Ge(111), with one H on each top Ge atom, after adsorbing 0.8 O per nm² (1.25 nm² cell) was studied in r²SCAN+rVV10 (remark: from a provisional projection), where its mean ICOHP of the intact back bonds to Ge before the modification (surface Ge bonded to 1 O of the added atoms) equals -5.29 eV and its mean ICOHP of the intact back bonds to Ge after the modification (surface Ge bonded to 1 O of the added atoms) equals -5.32 eV.
CH₂NH* dissociating to CHNH* + H* on Al/Cu-terminated θ-CuAl₂(101) was studied in optB88-vdW//rev-vdW-DF2 (remark: the same calculation in rev-vdW-DF2 missed its lab check), where its activation barrier from the adsorbed reactant equals 1.22 eV and its energy of the transition state relative to the gas-phase reactant equals -0.49 eV.
An O atom (neighbours Ga at 1.84 Å (which has 4 O), Ga at 1.91 Å (5 O), In at 2.22 Å (5 O); 2.49 Å from the defect) at an O vacancy (charge 0; the missing O was bonded to 1 In and 2 Ga; nearest metals Ga at 1.5 Å, In at 1.9 Å, Ga at 2.4 Å, Ga at 3.3 Å and Ga at 3.7 Å) in non-crystalline In–Ga–Zn oxide with [In]:[Ga]:[Zn] = 2:3:1 (1 eV line broadening, absolute energy scale set by the measured peak of ZnO) was studied in r²SCAN with a full core hole (remark: not checked against measurements; a learned potential made the glass), where its peak cross-section of the O K-edge absorption (1st of 3 peaks) equals 1.13 Mb, its peak cross-section of the O K-edge absorption (2nd of 3 peaks) equals 0.82 Mb and its peak cross-section of the O K-edge absorption (3rd of 3 peaks) equals 0.73 Mb.
Within HSE06 ΔSCF on r²SCAN geometries, an O atom (neighbours In at 2.03 Å (which has 5 O), In at 2.06 Å (5 O), In at 2.10 Å (5 O); 2.82 Å from the defect) at an O vacancy holding one H (charge +1; as H on metal; the missing O was bonded to 3 In; nearest metals In at 2.1 Å, In at 2.3 Å, In at 2.5 Å, Zn at 3.4 Å and In at 3.5 Å) in amorphous In-Ga-Zn oxide (In:Ga:Zn = 5:1:6) (remark: not checked against measurements; a learned potential made the glass; without the cell's charged background, about 0.2 eV higher per unit of positive charge) is found to have a core-level O 1s binding-energy shift (relative to its element's mean in the defect-free film) of -0.15 eV.
Interstitial Pt in α-Al2O3 in R-3c (charge +4, atom: Al with 6 O at 1.77 to 2.07 Å, 2.4 Å from the defect) was studied in r²SCAN ΔSCF (remark: such values missed their lab check, which had only other elements; metastable, as the same atoms form a lower defect), where its core-level Al 2p binding-energy shift (relative to the perfect crystal) equals 2.00 eV, its initial-state part of the Al 2p shift (relative to the perfect crystal) equals 2.16 eV and its final-state (screening) part of the Al 2p shift (relative to the perfect crystal) equals -0.16 eV.
Within binary-encounter-Bethe (BEB) theory on G0W0 levels//ωB97X-D3(BJ), gaseous Ge(NMe2)3 (name: tris(dimethylamido)germanium) (remark: not checked against measurements) is found to have a total electron-impact ionization cross section at 8 eV of 0.204 Å², a total electron-impact ionization cross section at 10 eV of 1.24 Å², a total electron-impact ionization cross section at 12 eV of 2.57 Å², a total electron-impact ionization cross section at 15 eV of 5.44 Å², a total electron-impact ionization cross section at 20 eV of 12.1 Å² and a total electron-impact ionization cross section at 30 eV of 21.6 Å².
Within r²SCAN on r²SCAN+rVV10 geometries, a Si atom (bonded to 2 N and 2 C) of intact adsorbed SiMe2(NMe2)2 on bare Al(111) (coverage 0.91 per nm²) is found to have a Bader charge of Si (ground state) of 2.91 e.
Within PBEsol (partly with r²SCAN force constants) + T-matrix and Boltzmann transport, a Co-on-Hf substitution in monoclinic hafnia (defect conc. 1E20/cm3, q = -2, 3 unpaired e⁻, directional avg., excl. free-carrier scattering) (remark: the same calculation in r2SCAN missed its lab check on dopants that give free carriers; the defect's scattering is probably a little low; leaves out scattering by the defect's spin or reorientation; the host's anharmonic force constants fit less well than usual) is found to have a reduction of the lattice thermal conductivity at 300 K of 16 % and an added thermal resistivity at 300 K of 14 m K/kW.
Within DD-r²SCAN, a Hf–Zr defect pair (Hf_Al–Zr_Al) in w-aluminum nitride (global-minimum configuration found for each charge state) (remark: its two charges lie on unlike sites or axes; not checked against measurements) is found to have a transition level above valence band (+1/0) of 4.71 eV, a pressure coefficient of the transition level's height above the valence band (+1/0) of 0 meV/GPa and a pressure coefficient of the transition level's depth below the conduction band (+1/0) of 44 meV/GPa.
A surface O atom (bonded to 2 Si, and to Al of the adsorbate; 0.1 Å above the adsorbate-free surface's top heavy atom) beside intact adsorbed AlMe2(OiPr) on bare α-quartz SiO2(0001), closed by siloxane bridges (coverage 0.70 per nm²) was studied in r²SCAN+rVV10, where its shortest bond length O-Si equals 1.65 Å, its longest bond length O-Si equals 1.71 Å and its bond length O-Al (to the adsorbate) equals 1.96 Å.
Within r²SCAN+rVV10, the etch step *RuO3 + *Cl → RuO3Cl(g) (the Ru is an adatom, and takes Cl from the terrace) on Ru(10-10) with 6.5 Cl per nm² on its terrace (0.92 nm² cell) (remark: r2SCAN+rVV10's magnetism here may be an artefact) is found to have a Bader charge of the reacting Cl atom at the transition state of -0.46 e.
A Ga atom (bonded to 5 O; 3.52 Å from the defect) at interstitial H (charge -1; as H on metal; nearest metals Ga at 1.6 Å, Ga at 2.5 Å, Ga at 3.0 Å, Ga at 3.2 Å and Ga at 3.3 Å) in a-Ga₂O₃ was studied in HSE06 on r²SCAN geometries (remark: such values missed their lab check; a learned potential made the glass; usually not the lowest form at this charge; includes a lasting rearrangement of the glass; the sign means little, as η is near 1), where its quadrupole coupling C_Q of ⁷¹Ga equals 24.8 MHz.
An In atom (neighbours O at 2.10, 2.13, 2.14, 2.14 and 2.15 Å; nearest metal Zn at 3.07 Å; 4.04 Å from the defect) at an O vacancy with one H 2.6 Å away (charge 0; as H on metal; the missing O was bonded to 3 In and 1 Zn; the metals nearest to the vacant site are In at 1.8 Å, Zn at 1.9 Å, In at 2.2 Å, In at 2.7 Å and In at 3.4 Å) in amorphous In-Zn oxide (In:Zn = 2:1) was studied in LAK on r²SCAN geometries (remark: not checked against measurements; a learned potential made the glass; the structure isn't a minimum in HSE06; it may ionize in a larger cell; the isotropic part lacks core polarization; this form is never the stable one in HSE06), where its isotropic ¹¹⁵In hyperfine coupling equals 58.4 MHz, its principal ¹¹⁵In hyperfine value (smallest in size) equals 58.0 MHz, its principal ¹¹⁵In hyperfine value (middle in size) equals 58.1 MHz and its principal ¹¹⁵In hyperfine value (largest in size) equals 59.2 MHz.
Within PBE0-D3(BJ)/SMD//B3LYP-D4, the aqueous cleavage of the Ge-Si bond of Ge(SiH3)(OH)F-SiH3 (a cluster model of SiGe) by HF (3 further explicit waters, etchant at 1 mol/L, associative path) (remark: this method missed its lab check; ωB97M-V's barriers for Ge and SiGe are far above those from measured etch rates) is found to have a Gibbs energy barrier at 25 °C (largest rise from the reactants or any minimum reached first) of 155.3 kJ/mol and a log10 of the Eyring rate per bond in s⁻¹ (25 °C, 1 mol/L of etchant) of -14.4.
Within RPBE//rev-vdW-DF2, the step Al(CH₃)₂* → Al(CH₃)* + CH₃* on the (001) surface of η2-CuAl (b < c < a) with Al/Cu termination is found to have an activation barrier from the adsorbed reactant of 0.30 eV.
Within r²SCAN+rVV10, the band of the skeletal bend at Mo bonded to Cl and three O (one mode per cell) at the reacting site after the step O-H* + MoO2Cl2 → O-MoO2Cl* + HCl on Si₀.₅Ge₀.₅(100) with OH at each dimer's Si site and H at its Ge site, arranged on alternate sides of the dimer row (1.2 nm² supercell) (remark: one random arrangement of the alloy; the product may have lower forms) is found to have a harmonic wavenumber of 335 cm-1 and a harmonic wavenumber with D in place of H of 342 cm-1.
Within r²SCAN, B GB diffusion, Σ5 (001) twist boundary in fcc Ir (remark: this method missed its lab check; may depend on the cell's width) is found to have a migration barrier of the interstitial B (along [310]) of 1.71 eV.
One H2O molecule in amorphous TiSi2O6 was studied in transition-state theory on r²SCAN+rVV10 (remark: not checked against measurements; a learned potential made the glass; may hold only below about 10^-4 Pa; uncertain by an order of magnitude or more; a real film may be far more permeable; in some cells one of the path's saddles is unconfirmed, so the barrier may be too low, or a lower path may be missing), where its log10 of the permeability in mol/(m s Pa) (dilute gas, 25 °C, median over 5 cells) equals -18.1.
The reaction SnH4(g) + H* → SnH3* + H2(g) (exchange with a surface group; the two bonds swap partners) at a surface Sn atom next to Ge on Ge(001)-2x1:H (surface cell area 2.56 nm²) was studied in r²SCAN+rVV10, where its length of the new Sn-Sn bond in the product equals 2.79 Å.
The reaction 1/2 Br2(g) → Br(surface) on rearranged form of bare C54-TiSi2(001), after adsorbing 7.7 Br per nm² (1.57 nm² cell) was studied in RPBE//r²SCAN+rVV10 (remark: not checked against measurements; a rebuilt layer, which a real surface needn't reach), where its mean reaction energy (from zero up to this coverage) equals -1.51 eV and its mean reaction energy (from 5.1 per nm² up to this coverage) equals -0.61 eV.
Within rev-vdW-DF2, the band of the antisymmetric C-H stretch of CH3 bonded to N (the higher in wavenumber of 2 such; one mode per cell) at the reacting site after the step SiMe3(NMe2) → SiMe3* + NMe2* on bare monoclinic ZrO2(-111) (1.3 nm² cell) (remark: the product may have lower forms) is found to have a mean length of the stretching bonds of 1.103 Å.
Within r²SCAN+rVV10//rev-vdW-DF2, Al(C₂H₅)Cl₂ adsorbed on Al-terminated D023-ZrAl₃(110) (remark: the same calculation in rev-vdW-DF2 missed its lab check on binding energies) is found to have a harmonic free energy of adsorption at 10 Pa (200 °C) of -0.75 eV, a harmonic free energy of adsorption at 10 Pa (300 °C) of -0.48 eV and a harmonic free energy of adsorption at 10 Pa (400 °C) of -0.21 eV.
gas-phase dissociative attachment (e + Cr(C₂H₄)(CO)₅ → CO + Cr(C₂H₄)(CO)₄⁻) was studied in B2GP-PLYP-D3(BJ)//ωB97X-D3(BJ) (remark: not checked against measurements; spin-contaminated), where its thermochemical threshold energy at 0 K equals 0.42 eV.
Within LAK on r²SCAN+rVV10 geometries, WSe₂ (2H polytype, P63/mmc) containing 6.7×10²⁰ Hf atoms per cm³ on 4.17% of its W lattice sites (bulk layered compound, periodic impurities in the neutral charge state, lattice vectors from r2SCAN+rVV10 before doping, SOC off) (remark: not checked against measurements) is found to have a shift on doping of the lowest level into which the conduction band edge splits of -0.011 eV, a spectral weight of the lowest level into which the conduction band edge splits of 37 %, a shift on doping of the second-lowest level into which the conduction band edge splits of 0.051 eV, a spectral weight of the second-lowest level into which the conduction band edge splits of 29 %, a shift on doping of the third-lowest level into which the conduction band edge splits of 0.124 eV and a spectral weight of the third-lowest level into which the conduction band edge splits of 29 %.